First-principles data

1. Mo₂SSe₂Te [Cm, No. 8], two-dimensional structure, 1 layer: DFT (PBEsol) (remark: doubtful) E_vac − E_CBM 4.00 eV
2. 12H-CdI₂ [P3̄m1, No. 164], two-dimensional structure, 1 layer: r2SCAN+D3(BJ) E_vac − E_CBM 3.74 eV
3. TeO₃ [C2/m, No. 12], two-dimensional structure, 3 layers: N12-SX E_vac − E_CBM 6.13 eV
4. NiVO₄(110) surface [C2/c, No. 15], 9.0 Å film: BLYP E_vac − E_CBM 7.03 eV
5. MgZnSSe [R3m], (11-20) surface, 8.0 Å film: vdW-DF-cx E_vac − E_CBM 3.28 eV
6. K₂PdF₃Br(010) surface [Amm2, No. 38], 9.9 Å film: DFT (PBEsol) E_vac − E_CBM 3.92 eV
7. Ge3AsP2 [C2/m], sheet, 2 layers: DFT-LDA E_vac − E_CBM 4.30 eV
8. clinopyroxene CaZnGe2O6 [C2/c], (001) surface, 10.5 Å film: DFT (r2SCAN) E_vac − E_CBM 3.32 eV
9. HgZnS₂(010) surface [Pna2₁, No. 33], 11.9 Å film: DFT (PBEsol) E_vac − E_CBM 4.50 eV
10. TiSnS₄(001) surface [P2₁/c, No. 14], 12.2 Å film: HISS E_vac − E_CBM 5.31 eV
11. SnS(001) surface [P2₁2₁2₁, No. 19], 13.9 Å film: HISS E_vac − E_CBM 3.31 eV [measured: SnS (Pnma): electron affinity = 3.65 eV (single crystal, 300 K, XPS and IPES)]
12. LiAuS₂(100) surface [C2/m, No. 12], 13.4 Å film: BLYP E_vac − E_CBM 5.16 eV
13. Al3PAs2 [Cmc21], (100) surface, 11.9 Å film: DFT (r2SCAN) E_vac − E_CBM 3.74 eV
14. MgCdHgTe3 [Cm], (010) surface, 4.6 Å film: DFT (r2SCAN) E_vac − E_CBM 3.35 eV
15. NpCl₄(110) surface [I4₁/amd, No. 141], 14.5 Å film: DFT (r2SCAN) E_vac − E_CBM 7.17 eV
16. Hg2SeTe [Pmn21], (100) surface, 13.4 Å film: DFT (r2SCAN) E_vac − E_CBM 4.69 eV
17. SrNiH₆(112̄0) surface [R3̄m, No. 166], 7.0 Å film: HSEsol+SOC E_vac − E_CBM 3.21 eV
18. YScInN3 [P4/nmm], (100) surface, 8.3 Å film: hybrid DFT (HSE06) E_vac − E_CBM 3.31 eV
19. FrCdP(100) surface [P4/nmm, No. 129], 15.7 Å film: DFT (PBEsol) E_vac − E_CBM 2.75 eV
20. CdAlSbSe [R3m], (11-20) surface, 15.2 Å film: r2SCAN+D4 E_vac − E_CBM 3.93 eV
21. CdHgS₂(100) surface [Pna2₁, No. 33], 3.6 Å film: DFT (PBEsol) E_vac − E_CBM 4.14 eV
22. GaBNP, In substituting for Ga in a sheet, 1 in 8: DFT-LDA E_vac − E_CBM 4.31 eV
23. CdHg₄Se₃Te₂(100) surface [Imm2, No. 44], 4.5 Å film: DFT-LDA E_vac − E_CBM 4.18 eV
24. CaZrP2 [R3m], (11-20) surface, 7.6 Å film: DFT (PBEsol) E_vac − E_CBM 3.71 eV